DFT (PBEsol) predicts that SnPbSeTe (P21/m) (-2.4% biaxial strain in the (100) plane) has a direction-averaged in-plane stress σ$_{ip}$ (positive for tension) of -2.444 GPa. PBE0 predicts that ScGe2SbS5 (P3m1) has a theoretical minimum direct band gap of 1.811 eV.